Calculated properties

1. AlGaIn2Sb2As2 [P1]: HISS+SOC average electron effective mass 0.07 mₑ
2. LuNiAs [P63/mmc]: DFT-LDA (remark: doubtful) DOS within ~0.2 eV of EF 0.365 states/eV per atom
3. scheelite lutetium orthoniobate [I41/a]: r2SCAN meta-GGA (remark: doubtful) average electron effective mass 2.32 mₑ
4. Zr3Ti3Ge2As [P-62m], +2% biaxial strain in the (0001) plane, other dimensions held: r2SCAN meta-GGA calculated energy band gap 0.00 eV
5. Sc4Se5S [Fdd2]: DFT (PBEsol) V/N 22.7 Å^3/atom
6. Sn2Sc6SiTe3 [C2/m], at 1.5 GPa: HSE06 hybrid DFT V/N 24.2 Å^3/atom
7. stannite-type ZnAg2GeS4: DFT-LDA calculated lowest direct bandgap 0.411 eV [observed: band gap 2.5 eV (tetragonal)]
8. Pb4SSeTe2 [P3m1], on the lattice of Hg4SSeTe2: r2SCAN meta-GGA calculated lowest direct bandgap 0.335 eV